Simulation summary

CsDyZnTe₃ [Cmcm], r2SCAN+rVV10 optimized structure / G0W0@PBE (remark: 4f levels left out) / calculated bandgap: 2.48 eV; vs measured: band gap 2.12 eV (approximate value)
CsYTe₃O₈ [R3̄], at the r²SCAN equilibrium geometry / G0W0@PBE / calculated bandgap: 5.10 eV